Q: What does LDA give for tetragonal Mg₃NbAu₄ [P4/mmm]?
A: The V/N is 16.7 Å^3/atom.

Task: estimate the r2SCAN+rVV10 result for CTe2 [Ibam] (started as C2/c).
Answer: V/N 33.6 Å^3/atom

Q: What does r2SCAN give for tetragonal BaAl₄ [I4/mmm] (+0.75% biaxial strain parallel to (001))?
A: The V/N is 23.8 Å^3/atom.

Q: What does HSE06 give for tetragonal Cu₂InGaS₄ [I4̄2m]?
A: The V/N is 20.3 Å^3/atom.